1. Pa$_{3}$Fr$_{4}$O$_{10}$ (I4/mmm): r2SCAN magnetic moment per atom 0.00 μB/atom
2. VCuRbTe$_{3}$ (P2$_{1}$/m): r2SCAN+rVV10 magnetic moment per atom 0.00 μB/atom
3. Ti2NbMn2 (Cmcm): r2SCAN magnetic moment per atom 0.05 μB/atom
4. Ni$_{2}$SiP$_{4}$O$_{14}$ (C2/c): r2SCAN+U magnetic moment per atom 0.00 μB/atom
5. EuCs$_{2}$I$_{4}$ (I4/mmm): r2SCAN+rVV10 magnetic moment per atom 1.00 μB/atom
6. Sc2Fe3Ir (P63/mmc): r2SCAN magnetic moment per atom 1.06 μB/atom
7. CrMgLa$_{2}$O$_{6}$ (C2/m): r2SCAN+U magnetic moment per atom 0.00 μB/atom
8. Ba3Mn2ZrO9 (P63/mmc): r2SCAN+U magnetic moment per atom 0.00 μB/atom
9. Al$_{5}$V$_{2}$ (P4/mbm): r2SCAN magnetic moment per atom 0.00 μB/atom
10. EuNbO4 (C2/c): r2SCAN magnetic moment per atom 1.00 μB/atom
11. Mn$_{2}$AgTl$_{3}$Br$_{9}$ (P-3m1): r2SCAN+U+rVV10 magnetic moment per atom 0.60 μB/atom
12. Ti2CrB6 (P6/mmm): r2SCAN magnetic moment per atom 0.22 μB/atom
13. PuYI$_{4}$ (P2/m): r2SCAN+rVV10 magnetic moment per atom 1.14 μB/atom
14. FeAlIrO6 (P-31c): r2SCAN+U magnetic moment per atom 0.22 μB/atom
15. PdPtF5 (C2/c): r2SCAN magnetic moment per atom 0.00 μB/atom
16. C$_{12}$H$_{12}$ClCuN$_{5}$O$_{6}$ (P-1): r2SCAN+rVV10 magnetic moment per atom 0.00 μB/atom
17. CrPdSe$_{4}$ (Imma): r2SCAN magnetic moment per atom 0.00 μB/atom
18. NaTlMnBr6 (P312): r2SCAN+U+rVV10 magnetic moment per atom 0.00 μB/atom
19. MoCr3Ga2C2 (P3m1): r2SCAN magnetic moment per atom 0.21 μB/atom
20. WKCsF$_{6}$ (P-31c): r2SCAN+U magnetic moment per atom 0.22 μB/atom
21. MoNpBa$_{2}$O$_{6}$ (C2/m): r2SCAN+U magnetic moment per atom 0.00 μB/atom
22. Cu$_{2}$PtY$_{5}$ (I4/mcm): r2SCAN magnetic moment per atom 0.20 μB/atom
23. Ga$_{2}$IrRuFe$_{2}$Ti$_{2}$ (P-4m2): r2SCAN magnetic moment per atom 0.07 μB/atom
24. Fe$_{16}$Hf$_{6}$Si$_{7}$ (Fm-3m): r2SCAN magnetic moment per atom 0.00 μB/atom
25. ZnNiFeF6 (P42nm): r2SCAN+U magnetic moment per atom 0.22 μB/atom
26. SrEuMgWO6 (F-43m): r2SCAN magnetic moment per atom 0.70 μB/atom
27. Mn8O13F3 (P1): r2SCAN+U magnetic moment per atom 1.12 μB/atom
28. MnTiB$_{3}$ (Cmcm): r2SCAN magnetic moment per atom 0.00 μB/atom
29. UGd$_{2}$S$_{5}$ (Pnma): r2SCAN magnetic moment per atom 0.25 μB/atom
30. ZnSr$_{5}$Ba$_{2}$ (Pbam): r2SCAN magnetic moment per atom 0.10 μB/atom
31. Sr2CuIrO6 (I4/m): r2SCAN+U magnetic moment per atom 0.00 μB/atom
32. FePt6Ga (P4/mmm): r2SCAN magnetic moment per atom 0.00 μB/atom